Simulation summary

crystal; space group; system; method; remark; substitution energy [eV]
tetragonal Ge9Si; I-4m2; phosphorus-for-germanium substitution (PGe) (site 2 of 5), sublattice concentration 1/27; DFT (LDA); doubtful: it includes the strain energy of another functional's geometry; 0.59
CuS; P42/mmc; Ag substituting for Cu, 1 in 16; r²SCAN+rVV10; doubtful: it includes the strain energy of another functional's geometry; 0.40
2H-WS2; P63/mmc; As substituting for S, under +2.4% of biaxial strain in the (0001) plane, 1 in 16; MACE-MPA-0+D3(BJ) (machine-learned potential); -; 1.70
triclinic SiGe2N4; P1; aluminum-for-germanium substitution (AlGe) (site 6 of 8), sublattice concentration 1/8; DFT-PBE; doubtful: it includes the strain energy of another functional's geometry; -1.01
trigonal InGa3Se3S; P3m1; phosphorus-for-selenium substitution (PSe) (site 1 of 3), sublattice concentration 1/12; PET-OMat-S+D3(BJ) (machine-learned potential); -; 1.35
cubic Li2CdPb; Fm-3m; magnesium-for-cadmium substitution (MgCd), sublattice concentration 1/8; PET-OMat-S (machine-learned potential); -; 0.03
rhombohedral Mo2S3Se; R3m; gallium-for-molybdenum substitution (GaMo) (next to 6 S), sublattice concentration 1/8; PBE+D3(BJ); -; 4.51
Hf3ZrN4; P4/mmm; O substituting for N (next to 2 Hf and 4 Zr), 1 in 16; DFT-PBEsol; -; -1.18
monoclinic SnGe7; Cm; arsenic-for-tin substitution (AsSn), sublattice concentration 1/4; optB86b-vdW; doubtful: it includes the strain energy of another functional's geometry; 0.17
monoclinic Mg3Zn5O8; Cm; aluminum-for-zinc substitution (AlZn) (site 2 of 4), sublattice concentration 1/10; PET-OMat-S+D3(BJ) (machine-learned potential); -; -2.50
cadmium bromide; -; gallium-for-cadmium substitution (GaCd) in a sheet, sublattice concentration 1/12; DFT-PBE; -; 1.13
Al3PAs2; Imm2; C substituting for P, 1 in 5; PET-OMat-S (machine-learned potential); -; 1.96
ZrTi3N4; Pm-3m; Pb substituting for Zr, 1 in 4; DFT-PBEsol; -; 8.85
tetragonal tungsten disilicide; -; germanium-for-silicon substitution (GeSi), sublattice concentration 1/18; optB88-vdW; doubtful: it includes the strain energy of another functional's geometry; 0.68
rhombohedral Mg2GeSiO6; R3; aluminum-for-silicon substitution (AlSi), sublattice concentration 1/4; DFT-r2SCAN; doubtful; 2.02
CaMg2; P63/mmc; Zr substituting for Ca, 1 in 12; DFT-PBE; doubtful: it includes the strain energy of another functional's geometry; 1.30